Calculated properties

α-cristobalite SiO2(101) with 4.9 single silanols per nm², band of the bend of CH bonded to two C and Ru (mixed with the C-C stretch of CH bonded to two C and Ru; the 4th highest in wavenumber of 5 such; 2 modes per cell) at the reacting site after the step O-H* + RuCp2 → O-Ru(C5H5)* + CpH, 1.6 nm² cell; r2SCAN+rVV10 (remark: the product may have lower forms); share of the assigned vibration in the band: 52 %